{"compound": "wurtzite AlN", "space_group": "P63mc", "system": "Sc on Al's site next to Zr on Al's site, charge -1, spin 1, about Cs symmetry, nucleus: Al with 4 N at 1.87 to 1.88 Å, 2.89 Å from the atom with the most spin, mean of 2 alike", "method": "PBEsol on HSE06 geometries", "quadrupole coupling eQVzz/h of ²⁷Al [MHz]": -3.00, "net spin on the atom (in its Voronoi cell) [electrons]": 0.057}